Crystal  Symmetry  Case  Method  Remark  Result
TaN/Al0.67Sc0.33N/TaN stack in short circuit ((0001)-oriented wurtzite film, Ta-terminated (111) electrodes)  -  8 cation planes thick, ordered alloy with zigzag chains of the rarer cation, rock-salt TaN strained to fit the film, abrupt single-domain model, polarized from bottom to top, with one N moved from the film's outermost layer into the electrode at the bottom interface, one per 55 Å², neutral cell  PBEsol on r²SCAN+rVV10 geometries  not checked against measurements; the electrode is strained by up to 5.4%; an electrode reconstructed  film-to-electrode N transfer energy ΔE 1.05 eV
the gas-phase ligand exchange ScCp2Cl + Zn(C2H5)2 → Sc(C2H5)Cp2 + Zn(C2H5)Cl  -  -  ωB97M-V//ωB97X-D3(BJ)  not checked against measurements  ΔrH(298 K) 57.4 kJ mol⁻¹; ΔGr at 1 bar and 100 °C 65.1 kJ mol⁻¹; ΔGr at 1 bar and 200 °C 66.6 kJ mol⁻¹; ΔGr at 1 bar and 300 °C 68.0 kJ mol⁻¹; ΔGr at 1 bar and 400 °C 69.3 kJ mol⁻¹
α-cristobalite SiO2(101) with 4.9 single silanols per nm²  -  band of the O-H stretch of OH bonded to Si (one mode per cell) at the reacting site before the step Y-O-H* + HfCl4 → Y-O-HfCl3* + HCl (earlier: YCp3 binds at O-H and loses Cp as CpH, then H2O replaces the grafted group's Cp with OH, releasing CpH (twice)), 1.6 nm² cell  r²SCAN+rVV10  one OH had gained or lost an atom beforehand, which the equation doesn't show  mean internuclear distance r of the bonds taking part in the stretch 0.963 angstrom
hydroxylated monoclinic ZrO2 (001) surface with 7.5 bridging OH/nm², after uptake of 1.9 HCl/nm²  -  1.07 nm² supercell  HSE06//r²SCAN+rVV10  -  valence-band maximum (VBM) of the upper half-slab on the absolute vacuum scale -7.91 eV; lowest unoccupied state in the upper half of the slab, referenced to the vacuum level -2.94 eV
amorphous ternary oxide containing indium and zinc in a mole ratio of 1 to 1  -  random atom, in the absence of defects  LAK ΔSCF on r²SCAN geometries  not checked against measurements; a learned potential made the glass  1σ spread of the Zn 2p core-level binding-energy shift over 14 sites 0.23 eV
Ta(NMe2)5 adsorbed on fluorinated β-Ga2O3(010), with 2.9 terminal F and 8.7 bridging F per nm²  -  coverage 0.73 per nm², intact  ωB97M-V//r²SCAN+rVV10  not checked against measurements; partly dissociated, with a bond stretched by over 18%; the surface is metastable, as it has a lower form; a bond of the surface opens  binding energy to the surface (negative if bound) -3.00 eV
ZrHfO4  Pc  point defect Rh_{Hf}, polar orthorhombic phase, Hf and Zr in alternate (001) planes, charge 0, spin 1/2, about C1 symmetry, nucleus: Rh with 6 O at 1.94 to 2.09 Å, part of the defect and with the most spin  DD-PBE0 on HSE06 geometries  -  net unpaired spin inside the atomic Voronoi polyhedron 0.698 electrons
Br at the Cu(111)/bcc Ta(110) coincidence interface  -  1 solute per 0.78 nm², 14:10 surface unit cell match, twist angle 10.2°, Ta strain 3.1% and -2.7%  r²SCAN  not checked against measurements; an idealized interface, with no sites tried inside the Ta; the conductor would break within itself first  surface segregation energy E_seg^surf relative to substitution in bulk Cu, solute on the Cu fracture surface (negative if bound) -4.22 eV